First-principles data

Within DFT (PBEsol), a (110)-oriented L21 MnRh2Al surface (8.4 Å thin film) is found to have a net magnetic moment of 1.0 μB/atom.

Within DFT (PBEsol), a (110)-oriented Mn2FeGe surface [F-43m] (10.0 Å thin film) (remark: doubtful) is found to have a net magnetic moment of 0.8 μB/atom.

a (010)-oriented VAlO3 surface [P2_1/m] (12.2 Å thin film) was studied in HSE06 hybrid DFT (remark: not the ground state), where its net magnetic moment equals 0.4 μB/atom.

Within HSE06 hybrid DFT, a (100)-oriented Ni4Au3 surface [I4/mmm] (6.9 Å thin film) (remark: doubtful: the cells may be in different spin or electronic states, so their differences needn't come from the stated change) is found to have a net magnetic moment of 0.6 μB/atom.

Within DFT (PBEsol), a (010)-oriented manganese tetraboride surface [Pnnm] (13.3 Å thin film) is found to have a net magnetic moment of 0.1 μB/atom.

Within WC, Ti2Pd2Sn [R-3m] is found to have a net magnetic moment of 0.3 μB/atom.

BaEr2NiO5 [Immm] was studied in DFT (PBEsol), where its net magnetic moment equals 0.8 μB/atom.

Within DFT (PBEsol), a (0001)-oriented CrRu3 surface [P6_3/mmc] (6.3 Å thin film) is found to have a net magnetic moment of 0.2 μB/atom.